Calculated properties

r2SCAN predicts that Ba₂Re₂O₉ [Pnma] has a volume of 17 Å³/atom.
r²SCAN+rVV10 predicts that Ge₂OF₅ [C2] has a volume of 12 Å³/atom.
r²SCAN+rVV10 gives AgZnInF₆ [R3] a volume of 14 Å³/atom.
r2SCAN gives Mg₆MnS₈ [Fm3̄m] a volume of 18 Å³/atom.
PBEsol predicts that Rh₄PbBi₃ [P6̄m2] has a volume of 20 Å³/atom.
r2SCAN gives Sc3MgB8 [P6/mmm] a volume of 10 Å³/atom.
r²SCAN+U gives SrWO4 [P21/c] a volume of 13 Å³/atom.
r2SCAN gives YScTe₂ [P3̄m1] a volume of 28 Å³/atom.
r2SCAN predicts that NaSrCa₂Nb₄O₁₂ [Pm] has a volume of 12 Å³/atom.
HSE06 predicts that LiNbTcBi [F-43m] has a volume of 16 Å³/atom.
HSE06 predicts that PbSnO4 [P21212] has a volume of 13 Å³/atom.
r²SCANh gives BaTi2SnO6 [R3m] a volume of 13 Å³/atom.
r2SCAN gives PbBiTe₄ [P3̄m1] a volume of 35 Å³/atom.
r2SCAN gives Ti₄N₃ [Cmmm] a volume of 11 Å³/atom.
r2SCAN predicts that OsIr [Pmma] has a volume of 14 Å³/atom.
r2SCAN gives NaAgI₂ [R3̄m] a volume of 31 Å³/atom.
r2SCAN gives germanium arsenide (GeAs) [Fm3̄m] a volume of 19 Å³/atom.
r2SCAN gives SrHgZn4 [P-6m2] a volume of 20 Å³/atom.
r2SCAN gives Sc₉Ti₄N₁₄ [P1̄] a volume of 11 Å³/atom.
r²SCAN+rVV10 predicts that As₂SeS₂ [Pnma] has a volume of 27 Å³/atom.
r²SCAN+rVV10 predicts that Ga₂SnTe₄ [I4] has a volume of 31 Å³/atom.
r²SCAN+rVV10 predicts that InSnTe₂ [P4/mmm] has a volume of 31 Å³/atom.
r²SCAN+rVV10 gives YAcSb2Te2 [P4mm] a volume of 31 Å³/atom.
r2SCAN predicts that Cs₄Pr₂Se₃S₄ [P2] has a volume of 34 Å³/atom.